[r²SCAN on r²SCAN+rVV10 geometries] amorphous CaMgSi2O6, reaction Ca-O + H2 → Ca-H + H-O of one molecule with one Ca-O bond, at one 2.47 Å bond picked as typical, with the attacked Ca bonded to 5 O, and the leaving O to 1 Si, 2 Mg and 1 Ca at angles of 92°, 97° and 117° to the bond (remark: barely checked against measurements; a learned potential made the glass; other bonds change too; probably about 0.2 eV too low, to judge by coupled cluster on molecules; the search is unsure in glasses with a metal): barrier to reaction from the molecule's energetically most favourable state beside the bond = 2.75 eV